Relaxed structures from a DFT study of NO adsorbed on Ru(0001) precovered with 2.0 CH2CHCHCH2 per nm²

They can include metastable forms and reference structures, such as a clean host or a free molecule. Learned potentials proposed many of the starting structures, and made any amorphous part.

A slab (C8H12NORu64), relaxed in rev-vdW-DF2 with the first 32 atoms held:
86
Lattice="10.8425 0 0 -5.4212 9.3898 0 0 0 22.5" pbc="T T F"
Ru 0 1.565 6
Ru 2.711 1.565 6
Ru 5.421 1.565 6
Ru 8.132 1.565 6
Ru -1.355 3.912 6
Ru 1.355 3.912 6
Ru 4.066 3.912 6
Ru 6.777 3.912 6
Ru -2.711 6.26 6
Ru 0 6.26 6
Ru 2.711 6.26 6
Ru 5.421 6.26 6
Ru -4.066 8.607 6
Ru -1.355 8.607 6
Ru 1.355 8.607 6
Ru 4.066 8.607 6
Ru 1.355 0.783 8.138
Ru 4.066 0.783 8.138
Ru 6.777 0.783 8.138
Ru 9.487 0.783 8.138
Ru 0 3.13 8.138
Ru 2.711 3.13 8.138
Ru 5.421 3.13 8.138
Ru 8.132 3.13 8.138
Ru -1.355 5.477 8.138
Ru 1.355 5.477 8.138
Ru 4.066 5.477 8.138
Ru 6.777 5.477 8.138
Ru -2.711 7.825 8.138
Ru 0 7.825 8.138
Ru 2.711 7.825 8.138
Ru 5.421 7.825 8.138
Ru -1.337 3.91 10.249
Ru -0.011 1.565 10.288
Ru 2.713 1.551 10.275
Ru 5.421 1.564 10.279
Ru 8.145 1.56 10.277
Ru 1.357 3.901 10.277
Ru 4.084 3.901 10.26
Ru 6.786 3.906 10.293
Ru -2.704 6.238 10.271
Ru 0.001 6.256 10.258
Ru 2.732 6.265 10.252
Ru 5.422 6.261 10.271
Ru -4.066 8.604 10.256
Ru -1.35 8.601 10.278
Ru 1.359 8.595 10.258
Ru 4.066 8.594 10.279
Ru 1.322 0.824 12.336
Ru 6.788 0.817 12.31
Ru 9.496 0.754 12.323
Ru 2.713 3.135 12.324
Ru 5.47 3.127 12.331
Ru 4.082 5.428 12.34
Ru 6.731 5.473 12.337
Ru 0.013 7.807 12.324
Ru 5.431 7.822 12.343
Ru 4.085 0.795 12.387
Ru 0.026 3.082 12.4
Ru 8.093 3.091 12.416
Ru -1.343 5.487 12.373
Ru 1.398 5.475 12.358
Ru -2.687 7.769 12.383
Ru 2.722 7.856 12.406
N -1.35 3.913 13.643
C 2.668 4.906 14.182
C -3.987 7.237 14.181
C 2.734 0.007 14.322
H 1.755 0.56 14.385
H 3.682 5.361 14.388
C 1.589 7.187 14.438
H 5.906 7.816 14.384
C 1.512 5.739 14.473
C -2.763 7.965 14.496
C 3.92 0.785 14.564
H 2.634 3.887 14.61
H 6.788 6.226 14.625
H 0.629 7.703 14.628
C 2.783 7.965 14.579
H 3.778 1.801 14.942
O -1.332 3.989 14.886
H 2.663 8.994 14.927
H 4.764 0.268 15.034
H 0.643 5.284 14.96
H 3.665 7.464 14.989
H -1.976 7.458 15.064

A slab (C8H12NORu64), relaxed in rev-vdW-DF2 with the first 32 atoms held:
86
Lattice="10.8425 0 0 -5.4212 9.3898 0 0 0 22.5" pbc="T T F"
Ru 0 1.565 6
Ru 2.711 1.565 6
Ru 5.421 1.565 6
Ru 8.132 1.565 6
Ru -1.355 3.912 6
Ru 1.355 3.912 6
Ru 4.066 3.912 6
Ru 6.777 3.912 6
Ru -2.711 6.26 6
Ru 0 6.26 6
Ru 2.711 6.26 6
Ru 5.421 6.26 6
Ru -4.066 8.607 6
Ru -1.355 8.607 6
Ru 1.355 8.607 6
Ru 4.066 8.607 6
Ru 1.355 0.783 8.138
Ru 4.066 0.783 8.138
Ru 6.777 0.783 8.138
Ru 9.487 0.783 8.138
Ru 0 3.13 8.138
Ru 2.711 3.13 8.138
Ru 5.421 3.13 8.138
Ru 8.132 3.13 8.138
Ru -1.355 5.477 8.138
Ru 1.355 5.477 8.138
Ru 4.066 5.477 8.138
Ru 6.777 5.477 8.138
Ru -2.711 7.825 8.138
Ru 0 7.825 8.138
Ru 2.711 7.825 8.138
Ru 5.421 7.825 8.138
Ru 1.363 3.9 10.249
Ru 2.715 1.539 10.3
Ru -0.004 1.563 10.271
Ru 5.427 1.558 10.285
Ru 8.137 1.564 10.258
Ru -1.349 3.895 10.261
Ru 4.064 3.908 10.271
Ru 6.785 3.917 10.262
Ru 5.422 6.245 10.287
Ru -2.702 6.26 10.289
Ru -0.003 6.258 10.261
Ru 2.712 6.255 10.264
Ru -4.061 8.601 10.283
Ru -1.345 8.608 10.255
Ru 1.357 8.601 10.262
Ru 4.078 8.594 10.251
Ru 6.806 0.799 12.342
Ru 2.749 3.094 12.335
Ru 5.444 3.105 12.316
Ru -0.025 3.153 12.334
Ru 8.097 3.155 12.312
Ru -1.375 5.418 12.337
Ru 6.809 5.486 12.328
Ru 2.673 7.847 12.333
Ru 5.457 7.789 12.339
Ru 1.344 0.8 12.385
Ru 4.083 0.834 12.413
Ru 9.465 0.808 12.372
Ru 1.334 5.51 12.374
Ru 4.087 5.469 12.383
Ru -2.733 7.795 12.397
Ru 0.025 7.821 12.374
N -1.322 8.588 13.638
C 0.18 4.646 14.173
C 2.822 9.334 14.165
H 2.686 3.51 14.339
C 2.709 4.643 14.292
C 5.349 9.382 14.314
H 0.166 3.534 14.377
H 2.824 8.22 14.37
H 5.358 8.252 14.358
C 9.491 0.625 14.494
C 1.444 5.308 14.486
H 7.335 0.388 14.619
C 1.188 0.643 14.56
H -0.713 5.113 14.629
C 3.993 5.242 14.555
H 2.004 0.025 14.943
H 4.785 4.571 14.901
O -1.286 8.571 14.883
H 1.129 1.625 15.044
H 9.447 1.566 15.052
H 1.419 6.239 15.062
H 3.987 6.21 15.07

A slab (C8H12NORu64), relaxed in rev-vdW-DF2 with the first 32 atoms held:
86
Lattice="10.8425 0 0 -5.4212 9.3898 0 0 0 22.5" pbc="T T F"
Ru 0 1.565 6
Ru 2.711 1.565 6
Ru 5.421 1.565 6
Ru 8.132 1.565 6
Ru -1.355 3.912 6
Ru 1.355 3.912 6
Ru 4.066 3.912 6
Ru 6.777 3.912 6
Ru -2.711 6.26 6
Ru 0 6.26 6
Ru 2.711 6.26 6
Ru 5.421 6.26 6
Ru -4.066 8.607 6
Ru -1.355 8.607 6
Ru 1.355 8.607 6
Ru 4.066 8.607 6
Ru 1.355 0.783 8.138
Ru 4.066 0.783 8.138
Ru 6.777 0.783 8.138
Ru 9.487 0.783 8.138
Ru 0 3.13 8.138
Ru 2.711 3.13 8.138
Ru 5.421 3.13 8.138
Ru 8.132 3.13 8.138
Ru -1.355 5.477 8.138
Ru 1.355 5.477 8.138
Ru 4.066 5.477 8.138
Ru 6.777 5.477 8.138
Ru -2.711 7.825 8.138
Ru 0 7.825 8.138
Ru 2.711 7.825 8.138
Ru 5.421 7.825 8.138
Ru -4.055 8.587 10.244
Ru 5.43 1.549 10.29
Ru 8.137 1.546 10.287
Ru 0.004 1.569 10.259
Ru 2.715 1.568 10.254
Ru -1.353 3.912 10.263
Ru 1.365 3.902 10.256
Ru 4.076 3.911 10.267
Ru 6.787 3.9 10.259
Ru -2.71 6.255 10.274
Ru 0.006 6.261 10.278
Ru 2.717 6.257 10.286
Ru 5.419 6.252 10.262
Ru -1.344 8.599 10.269
Ru 1.359 8.614 10.266
Ru 4.075 8.608 10.278
Ru 1.358 0.806 12.337
Ru 0.029 3.141 12.299
Ru 5.416 3.128 12.349
Ru 8.157 3.084 12.336
Ru 2.691 3.162 12.31
Ru 1.373 5.424 12.317
Ru 4.04 5.476 12.348
Ru -2.686 7.825 12.326
Ru 4.05 0.818 12.37
Ru 6.793 0.818 12.408
Ru 9.532 0.783 12.356
Ru -1.326 5.486 12.385
Ru 6.758 5.493 12.378
Ru -0.022 7.806 12.394
Ru 2.734 7.794 12.401
Ru 5.367 7.851 12.351
N 1.364 8.592 13.649
C 5.625 4.621 14.179
C 5.406 9.271 14.198
C 2.526 0.019 14.302
H 8.139 3.514 14.343
C 8.154 4.646 14.294
H -2.853 8.28 14.344
H 5.631 3.502 14.368
H 5.43 8.166 14.433
C 1.228 0.604 14.476
C 3.774 0.714 14.53
C 6.879 5.293 14.493
H 4.727 5.069 14.64
C -1.419 5.272 14.557
H 9.926 0.299 14.686
H -0.61 4.622 14.902
O 1.355 8.599 14.892
H 4.595 0.131 14.961
H 1.166 1.562 15.001
H 3.672 1.713 14.973
H -1.434 6.249 15.054
H 6.854 6.217 15.081

A slab (C8H12NORu64), relaxed in rev-vdW-DF2 with the first 32 atoms held:
86
Lattice="10.8425 0 0 -5.4212 9.3898 0 0 0 22.5" pbc="T T F"
Ru 0 1.565 6
Ru 2.711 1.565 6
Ru 5.421 1.565 6
Ru 8.132 1.565 6
Ru -1.355 3.912 6
Ru 1.355 3.912 6
Ru 4.066 3.912 6
Ru 6.777 3.912 6
Ru -2.711 6.26 6
Ru 0 6.26 6
Ru 2.711 6.26 6
Ru 5.421 6.26 6
Ru -4.066 8.607 6
Ru -1.355 8.607 6
Ru 1.355 8.607 6
Ru 4.066 8.607 6
Ru 1.355 0.783 8.138
Ru 4.066 0.783 8.138
Ru 6.777 0.783 8.138
Ru 9.487 0.783 8.138
Ru 0 3.13 8.138
Ru 2.711 3.13 8.138
Ru 5.421 3.13 8.138
Ru 8.132 3.13 8.138
Ru -1.355 5.477 8.138
Ru 1.355 5.477 8.138
Ru 4.066 5.477 8.138
Ru 6.777 5.477 8.138
Ru -2.711 7.825 8.138
Ru 0 7.825 8.138
Ru 2.711 7.825 8.138
Ru 5.421 7.825 8.138
Ru 2.714 1.57 10.241
Ru -1.334 3.895 10.228
Ru 0.015 1.545 10.267
Ru 5.424 1.554 10.251
Ru 8.142 1.565 10.279
Ru 1.352 3.932 10.289
Ru 4.083 3.91 10.274
Ru 6.785 3.909 10.276
Ru -2.705 6.266 10.265
Ru 0.002 6.264 10.254
Ru 2.724 6.258 10.277
Ru 5.431 6.268 10.259
Ru -4.061 8.606 10.262
Ru -1.347 8.608 10.286
Ru 1.368 8.603 10.289
Ru 4.086 8.602 10.261
Ru 1.362 0.791 12.319
Ru 6.809 0.781 12.316
Ru 9.492 0.785 12.314
Ru -0.006 3.113 12.342
Ru 2.713 3.123 12.306
Ru 8.165 3.131 12.31
Ru 4.081 5.473 12.308
Ru 6.8 5.493 12.3
Ru -2.698 7.819 12.308
Ru 0.025 7.841 12.333
Ru 2.734 7.863 12.311
Ru 4.073 0.785 12.419
Ru 5.476 3.164 12.434
Ru -1.365 5.478 12.392
Ru 1.418 5.517 12.436
Ru 5.433 7.825 12.621
C 3.041 1.655 14.2
C -1.117 4.157 14.188
H 2.836 2.76 14.318
H -0.222 3.475 14.344
C 0.42 6.167 14.424
N 5.43 7.762 14.376
C 4.395 1.251 14.513
C 5.498 2.212 14.502
C -0.91 5.563 14.479
C 5.358 3.636 14.567
H -2.006 3.685 14.641
C 1.653 5.461 14.602
H 0.435 7.257 14.62
H 2.22 1.078 14.655
H 6.475 1.789 14.775
H 4.398 4.065 14.874
H 6.217 4.207 14.933
H 1.602 4.451 15.018
H 2.513 6.041 14.952
H -1.682 6.104 15.034
H 4.55 0.326 15.078
O 5.423 7.701 15.555

A slab (C8H12NORu64), relaxed in rev-vdW-DF2 with the first 32 atoms held:
86
Lattice="10.8425 0 0 -5.4212 9.3898 0 0 0 22.5" pbc="T T F"
Ru 0 1.565 6
Ru 2.711 1.565 6
Ru 5.421 1.565 6
Ru 8.132 1.565 6
Ru -1.355 3.912 6
Ru 1.355 3.912 6
Ru 4.066 3.912 6
Ru 6.777 3.912 6
Ru -2.711 6.26 6
Ru 0 6.26 6
Ru 2.711 6.26 6
Ru 5.421 6.26 6
Ru -4.066 8.607 6
Ru -1.355 8.607 6
Ru 1.355 8.607 6
Ru 4.066 8.607 6
Ru 1.355 0.783 8.138
Ru 4.066 0.783 8.138
Ru 6.777 0.783 8.138
Ru 9.487 0.783 8.138
Ru 0 3.13 8.138
Ru 2.711 3.13 8.138
Ru 5.421 3.13 8.138
Ru 8.132 3.13 8.138
Ru -1.355 5.477 8.138
Ru 1.355 5.477 8.138
Ru 4.066 5.477 8.138
Ru 6.777 5.477 8.138
Ru -2.711 7.825 8.138
Ru 0 7.825 8.138
Ru 2.711 7.825 8.138
Ru 5.421 7.825 8.138
Ru -0.002 1.558 10.278
Ru 2.713 1.564 10.257
Ru 5.431 1.56 10.27
Ru 8.141 1.557 10.278
Ru -1.351 3.909 10.259
Ru 1.372 3.904 10.271
Ru 4.072 3.906 10.28
Ru 6.79 3.922 10.265
Ru -2.704 6.247 10.265
Ru 0.017 6.268 10.252
Ru 2.72 6.269 10.269
Ru 5.42 6.26 10.289
Ru -4.053 8.592 10.267
Ru -1.352 8.597 10.265
Ru 1.373 8.601 10.259
Ru 4.068 8.601 10.265
Ru 6.782 0.775 12.309
Ru 9.483 0.774 12.33
Ru 0.036 3.15 12.326
Ru 5.399 3.134 12.305
Ru 2.742 3.154 12.321
Ru 4.069 5.447 12.324
Ru 1.38 5.453 12.324
Ru 6.759 5.471 12.332
Ru -2.678 7.792 12.326
Ru 0.006 7.837 12.298
Ru 5.429 7.817 12.349
Ru 1.338 0.803 12.384
Ru 4.092 0.786 12.381
Ru 8.108 3.115 12.408
Ru -1.327 5.481 12.381
Ru 2.696 7.82 12.617
C -0.221 4.612 14.184
C -5.191 9.356 14.182
H -2.706 8.23 14.343
C -2.669 9.36 14.302
H -0.109 3.497 14.352
N 2.662 7.835 14.37
H 5.645 8.236 14.367
C 1.487 0.631 14.501
C 8.11 4.344 14.454
C -1.531 5.162 14.489
H 10.173 0.41 14.644
C 4.032 0.577 14.556
C 8.068 2.919 14.576
H 0.645 5.132 14.63
H 7.172 4.892 14.659
H 7.126 2.484 14.924
H -0.59 9.307 14.909
H 4.022 1.559 15.042
H 8.954 2.41 14.966
H -1.588 6.11 15.031
H 1.476 1.567 15.069
O 2.661 7.856 15.553
